Calculated properties

orthorhombic Cu2SiTe2Se (space group Cmc21) by r2SCAN -> position of the strongest infrared absorption band 268 1/cm, infrared intensity I_IR of the strongest IR-active phonon 444 km/mol, total intensity of the IR-active modes 1159 km/mol, max. polar LO freq. 371 1/cm
trigonal KW3Cl9 (potassium tungsten chloride) (space group P-31m) by r2SCAN+U and PBEsol+U -> position of the strongest infrared absorption band 259 1/cm, infrared intensity I_IR of the strongest IR-active phonon 318 km/mol, total intensity of the IR-active modes 1103 km/mol, max. polar LO freq. 330 1/cm
Ba7Zr(BO3)6 (space group R-3) by r2SCAN -> position of the strongest infrared absorption band 1298 1/cm, infrared intensity I_IR of the strongest IR-active phonon 7007 km/mol, total intensity of the IR-active modes 26684 km/mol, max. polar LO freq. 1350 1/cm
trigonal Bi2Ba3TeO9 (space group P-3c1) by r2SCAN -> position of the strongest infrared absorption band 422 1/cm, infrared intensity I_IR of the strongest IR-active phonon 3781 km/mol, total intensity of the IR-active modes 16434 km/mol, max. polar LO freq. 667 1/cm